Computed values

crystal; case; functional; remark; result
dimerized Si(100) (2×1) with a single Br chemisorbed on every dimer atom; one impact of a neutral 5 eV F atom, perpendicular incidence, path 0.93 Å from Br lying 2.1 Å above the top and 0.70 Å from Si lying at the top itself, slab temperature 0 K, depths referenced to the highest host atom, positive downward; r2SCAN molecular dynamics; one trajectory, not a mean; "kinetic energy of the projectile at t = 1.2 fs 5.46 eV; kinetic energy of the projectile at t = 9.6 fs 5.56 eV; kinetic energy of the projectile at t = 18 fs 5.72 eV; kinetic energy of the projectile at t = 26.4 fs 4.34 eV; kinetic energy of the projectile at t = 30.9 fs 2.34 eV; kinetic energy of the projectile at t = 38.3 fs 3.08 eV"
bare TiN(100) slab; one impact of a neutral 35 eV Ar atom, impact along the surface normal, target point offset 0.1 Å from the center of the largest top-layer opening, initial lateral distances 1.40 and 1.58 Å to top N atoms, substrate temperature 0 K, depths referenced to the highest host atom, positive inward; r2SCAN molecular dynamics; one trajectory, not a mean; "kinetic energy of the projectile at t = 1 fs 35.04 eV; kinetic energy of the projectile at t = 6 fs 35.02 eV; kinetic energy of the projectile at t = 11 fs 34.74 eV; kinetic energy of the projectile at t = 16.1 fs 32.91 eV; kinetic energy of the projectile at t = 21.4 fs 25.80 eV; kinetic energy of the projectile at t = 26.5 fs 14.38 eV"
hydroxylated monoclinic HfO2(001), with 7.6 bridging OH per nm², after adding 7.6 HF per nm²; one impact of a neutral 50 eV Ar atom, incident along the normal, aimed at a point 0.1 Å from the highest Hf atom, on a line that passes 0.70 Å from F at the top and 1.99 Å from H at the top, slab at 0 K, depths below the host's highest atom, negative above it; r2SCAN molecular dynamics; "the total energy wasn't well conserved; one trajectory, not a mean"; "kinetic energy of the projectile at t = 26.4 fs 11.44 eV; kinetic energy of the projectile at t = 41.7 fs 3.88 eV; kinetic energy of the projectile at t = 66.4 fs 5.51 eV; kinetic energy of the projectile at t = 91 fs 6.55 eV; kinetic energy of the projectile at t = 112.7 fs 7.00 eV; kinetic energy of the projectile at t = 134.3 fs 7.03 eV"
NH2- and NH-containing a-Si3N4 in a rearranged atomic configuration; one impact of a neutral 35 eV Ar atom, θ = 0° from the surface normal, impact parameter b = 1.12 Å (N, depth 4.2 Å) and 0.41 Å (Si, depth 5.2 Å), T_slab = 0 K, depth = 0 at the topmost host atom, negative above; r2SCAN molecular dynamics; "one trajectory, not a mean; a learned potential made the glass"; "kinetic energy of the projectile at t = 1 fs 35.01 eV; kinetic energy of the projectile at t = 6 fs 34.95 eV; kinetic energy of the projectile at t = 11 fs 34.75 eV; kinetic energy of the projectile at t = 16 fs 34.41 eV; kinetic energy of the projectile at t = 21.1 fs 34.03 eV; kinetic energy of the projectile at t = 26.2 fs 32.69 eV"